DFT results

According to r²SCAN+rVV10, AlMe3 adsorbed on GaAs(100)-(2×2), ending in As dimers with one H each (coverage 0.78 per nm², intact) has a d_min(Al_ads-As_surf) of 2.67 Å and a largest adsorption-induced change in Al-C bond length of 0.032 Å.